{"compound": "amorphous InGaZnO4", "system": "O atom (bonded to 1 In, 1 Ga and 2 Zn; 2.82 Å from the defect) at an O vacancy (charge +2; the missing O was bonded to 2 In and 2 Ga; nearest metals Ga at 2.2 Å, In at 2.3 Å, Ga at 2.3 Å, In at 2.7 Å and Zn at 3.0 Å)", "method": "HSE06 on r2SCAN geometries", "remark": "such values missed their lab check; a learned potential made the glass; includes a lasting rearrangement of the glass", "quadrupole coupling C_Q of ¹⁷O [MHz]": 2.18}